| Crystal | Space group | Case | Functional | Remark | Result |
|---|---|---|---|---|---|
| CoPtNiAl3 intermetallic | C2/m, monoclinic | (110) facet, 4.9 Å thick film | GGA-PBE | - | work function 4.59 eV |
| indium gallium aluminum arsenide InGaAlAs3 | P3m1, trigonal | (11-20) facet, 4.1 Å thick film | r2SCAN+rVV10 | doubtful: it includes the strain energy of another functional's geometry | E_surf 0.65 J m⁻² |
| LaCe2Ir9 | R3m | - | GGA-PBEsol | - | E_f -0.51 eV atom⁻¹ |
| indium aluminum gallium phosphide In3AlGaP5 | Cm, monoclinic | (010) facet, 4.0 Å thick film | GGA-PBEsol | - | CBM depth below vacuum 3.72 eV |